{"compound": "orthorhombic AlMnY", "space_group": "Imma", "method": "r²SCAN", "electric field gradient Vzz at Y [×10²¹ V/m²]": -2.80, "quadrupole asymmetry parameter for yttrium": 0.68, "electric field gradient Vzz at Mn [×10²¹ V/m²]": 1.15, "quadrupole asymmetry parameter for manganese": 0.59, "absolute value of eQV_zz/h at the manganese nucleus [MHz]": 9.17, "position of the highest-frequency peak in the manganese NQR spectrum [MHz]": 2.60}
{"compound": "tetragonal Ba4SnTe5", "space_group": "I4", "method": "r2SCAN+rVV10", "electric field gradient Vzz at Ba [×10²¹ V/m²]": -1.63, "quadrupole asymmetry parameter for barium": 1, "absolute value of eQV_zz/h at the barium nucleus [MHz]": 9.28, "position of the highest-frequency peak in the barium NQR spectrum [MHz]": 5.35, "electric field gradient Vzz at Sn [×10²¹ V/m²]": -10.8, "quadrupole asymmetry parameter for tin": 0.00}
{"compound": "tetragonal ordered Mg0.8Zn0.2Pt", "space_group": "P4/mmm", "method": "r²SCAN", "electric field gradient Vzz at Zn [×10²¹ V/m²]": -1.85, "quadrupole asymmetry parameter for zinc": 0.00, "absolute value of eQV_zz/h at the zinc nucleus [MHz]": 5.46, "position of the highest-frequency peak in the zinc NQR spectrum [MHz]": 1.64}
{"compound": "rhombohedral Fe9Ga8Sc2", "space_group": "R-3m", "method": "r²SCAN", "electric field gradient Vzz at Sc [×10²¹ V/m²]": 1.34, "quadrupole asymmetry parameter for scandium": 0.00, "absolute value of eQV_zz/h at the scandium nucleus [MHz]": 7.12, "position of the highest-frequency peak in the scandium NQR spectrum [MHz]": 1.52}
{"compound": "Mg3CdI8", "space_group": "R-3m", "method": "r2SCAN+rVV10", "electric field gradient Vzz at Mg [×10²¹ V/m²]": -0.05, "quadrupole asymmetry parameter for magnesium": 0.83, "absolute value of eQV_zz/h at the magnesium nucleus [MHz]": 0.242, "position of the highest-frequency peak in the magnesium NQR spectrum [MHz]": 0.066, "electric field gradient Vzz at Cd [×10²¹ V/m²]": 0.102, "quadrupole asymmetry parameter for cadmium": 0.00}
{"compound": "trigonal Br6CaKMn", "space_group": "P-31c", "method": "r2SCAN+U+rVV10", "electric field gradient Vzz at K [×10²¹ V/m²]": -0.20, "quadrupole asymmetry parameter for potassium": 0.00, "absolute value of eQV_zz/h at the potassium nucleus [MHz]": 0.296, "position of the highest-frequency peak in the potassium NQR spectrum [MHz]": 0.148, "electric field gradient Vzz at Ca [×10²¹ V/m²]": 0.68, "quadrupole asymmetry parameter for calcium": 0.00}
{"compound": "cubic BaMg5", "space_group": "F-43m", "method": "r²SCAN", "electric field gradient Vzz at Ba [×10²¹ V/m²]": 0.00}
{"compound": "CaCu3Fe2Sb2O12", "space_group": "Pn-3", "method": "r2SCAN+U", "electric field gradient Vzz at Ca [×10²¹ V/m²]": 0.00, "electric field gradient Vzz at Cu [×10²¹ V/m²]": -9.75, "quadrupole asymmetry parameter for copper": 0.22, "absolute value of eQV_zz/h at the copper nucleus [MHz]": 51.9, "position of the highest-frequency peak in the copper NQR spectrum [MHz]": 26.1, "electric field gradient Vzz at Fe [×10²¹ V/m²]": -0.66}
{"compound": "hexagonal In3TiZr5", "space_group": "P63/mcm", "method": "r²SCAN", "electric field gradient Vzz at Ti [×10²¹ V/m²]": -1.31, "quadrupole asymmetry parameter for titanium": 0.01, "absolute value of eQV_zz/h at the titanium nucleus [MHz]": 7.81, "position of the highest-frequency peak in the titanium NQR spectrum [MHz]": 1.67, "electric field gradient Vzz at In [×10²¹ V/m²]": -5.19, "quadrupole asymmetry parameter for indium": 0.12}
{"compound": "Nb3AuN", "space_group": "Cmcm", "method": "r²SCAN", "electric field gradient Vzz at N [×10²¹ V/m²]": 0.63, "quadrupole asymmetry parameter for nitrogen": 0.72, "absolute value of eQV_zz/h at the nitrogen nucleus [MHz]": 0.314, "position of the highest-frequency peak in the nitrogen NQR spectrum [MHz]": 0.292}
{"compound": "monoclinic Pd4SbSc", "space_group": "C2/m", "method": "r²SCAN", "electric field gradient Vzz at Sc [×10²¹ V/m²]": 0.69, "quadrupole asymmetry parameter for scandium": 0.79, "absolute value of eQV_zz/h at the scandium nucleus [MHz]": 3.66, "position of the highest-frequency peak in the scandium NQR spectrum [MHz]": 0.734, "electric field gradient Vzz at Sb [×10²¹ V/m²]": -11.2, "quadrupole asymmetry parameter for antimony": 0.73}
{"compound": "Rb2UBr2Cl4", "space_group": "C2/m", "method": "r2SCAN+U", "electric field gradient Vzz at Rb [×10²¹ V/m²]": 0.71, "quadrupole asymmetry parameter for rubidium": 0.47, "absolute value of eQV_zz/h at the rubidium nucleus [MHz]": 2.28, "position of the highest-frequency peak in the rubidium NQR spectrum [MHz]": 1.18, "electric field gradient Vzz at Br [×10²¹ V/m²]": 5.84, "quadrupole asymmetry parameter for bromine": 0.11}
{"compound": "rhombohedral CaF6Rh", "space_group": "R-3", "method": "r²SCAN", "electric field gradient Vzz at F [×10²¹ V/m²]": 16.8, "quadrupole asymmetry parameter for fluorine": 0.20}
{"compound": "orthorhombic GaV2", "space_group": "Cmcm", "method": "r²SCAN", "electric field gradient Vzz at Ga [×10²¹ V/m²]": -6.90, "quadrupole asymmetry parameter for gallium": 0.21, "absolute value of eQV_zz/h at the gallium nucleus [MHz]": 28.5, "position of the highest-frequency peak in the gallium NQR spectrum [MHz]": 14.4}
{"compound": "monoclinic BNi8Si2", "space_group": "C2/m", "method": "r²SCAN", "electric field gradient Vzz at Si [×10²¹ V/m²]": 2.10, "quadrupole asymmetry parameter for silicon": 0.02, "electric field gradient Vzz at B [×10²¹ V/m²]": 0.70, "quadrupole asymmetry parameter for boron": 0.48, "absolute value of eQV_zz/h at the boron nucleus [MHz]": 0.686, "position of the highest-frequency peak in the boron NQR spectrum [MHz]": 0.356}
{"compound": "triclinic C16H22Cl6F2N2Sn", "space_group": "P-1", "method": "r2SCAN+rVV10", "electric field gradient Vzz at F [×10²¹ V/m²]": 27.3, "quadrupole asymmetry parameter for fluorine": 0.19}
{"compound": "Bi2TeSeI2", "space_group": "Pm", "method": "r2SCAN+rVV10", "electric field gradient Vzz at Te [×10²¹ V/m²]": -8.89, "quadrupole asymmetry parameter for tellurium": 0.45, "electric field gradient Vzz at Se [×10²¹ V/m²]": -5.42, "quadrupole asymmetry parameter for selenium": 0.73}
{"compound": "monoclinic CeCl8Cs2", "space_group": "C2/m", "method": "r2SCAN+rVV10", "electric field gradient Vzz at Cs [×10²¹ V/m²]": -3.50, "quadrupole asymmetry parameter for cesium": 0.83, "absolute value of eQV_zz/h at the cesium nucleus [MHz]": 0.291, "position of the highest-frequency peak in the cesium NQR spectrum [MHz]": 0.058, "electric field gradient Vzz at Ce [×10²¹ V/m²]": 7.79, "quadrupole asymmetry parameter for cerium": 0.21}
{"compound": "SnNS", "space_group": "P21/c", "method": "r2SCAN+rVV10", "electric field gradient Vzz at Sn [×10²¹ V/m²]": -19.1, "quadrupole asymmetry parameter for tin": 0.01, "electric field gradient Vzz at N [×10²¹ V/m²]": -11.3, "quadrupole asymmetry parameter for nitrogen": 0.02, "absolute value of eQV_zz/h at the nitrogen nucleus [MHz]": 5.59, "position of the highest-frequency peak in the nitrogen NQR spectrum [MHz]": 4.22}
{"compound": "cubic F12Mg3PbRb4", "space_group": "Im-3m", "method": "r²SCAN", "electric field gradient Vzz at Rb [×10²¹ V/m²]": 3.98, "quadrupole asymmetry parameter for rubidium": 0.00, "absolute value of eQV_zz/h at the rubidium nucleus [MHz]": 12.8, "position of the highest-frequency peak in the rubidium NQR spectrum [MHz]": 6.42, "electric field gradient Vzz at Pb [×10²¹ V/m²]": 0.00, "electric field gradient Vzz at Mg [×10²¹ V/m²]": -2.51}
{"compound": "Fe2Rh4ZnGa", "space_group": "P4/mmm", "method": "r²SCAN", "electric field gradient Vzz at Rh [×10²¹ V/m²]": -1.23, "quadrupole asymmetry parameter for rhodium": 1, "electric field gradient Vzz at Zn [×10²¹ V/m²]": 0.04, "quadrupole asymmetry parameter for zinc": 0.00, "absolute value of eQV_zz/h at the zinc nucleus [MHz]": 0.124, "position of the highest-frequency peak in the zinc NQR spectrum [MHz]": 0.037}
{"compound": "AgSnSe2", "space_group": "R-3m", "method": "r²SCAN", "electric field gradient Vzz at Ag [×10²¹ V/m²]": 0.43, "quadrupole asymmetry parameter for silver": 0.00, "electric field gradient Vzz at Sn [×10²¹ V/m²]": 0.52, "quadrupole asymmetry parameter for tin": 0.00, "electric field gradient Vzz at Se [×10²¹ V/m²]": 0.27, "quadrupole asymmetry parameter for selenium": 0.00}
{"compound": "tetragonal CdCu2I4", "space_group": "P-42m", "method": "r2SCAN+rVV10", "electric field gradient Vzz at I [×10²¹ V/m²]": -26.6, "quadrupole asymmetry parameter for iodine": 0.56, "absolute value of eQV_zz/h at the iodine nucleus [MHz]": 442, "position of the highest-frequency peak in the iodine NQR spectrum [MHz]": 126}
{"compound": "tetragonal Rh2SrTa", "space_group": "P4/mmm", "method": "r²SCAN", "electric field gradient Vzz at Sr [×10²¹ V/m²]": -13.7, "quadrupole asymmetry parameter for strontium": 0.00, "absolute value of eQV_zz/h at the strontium nucleus [MHz]": 101, "position of the highest-frequency peak in the strontium NQR spectrum [MHz]": 16.8, "electric field gradient Vzz at Ta [×10²¹ V/m²]": 5.02, "quadrupole asymmetry parameter for tantalum": 0.00}